Calculated properties

A surface Ta atom (bonded to 10 Ta, and to Si of the adsorbate; level with the adsorbate-free surface's top heavy atom) beside reacted SiMe3Cl (split into C3H9Si (on Ta) and Cl (on Ta)) on bare Ta(110) surface (coverage 0.81 × 10¹⁴ cm⁻²) was studied in r2SCAN+rVV10 (remark: other products may be lower), where its d_min(Ta–Ta) equals 2.77 Å, its longest Ta-Ta bond distance equals 3.30 Å and its Ta–Si bond length to the adsorbate equals 2.74 Å.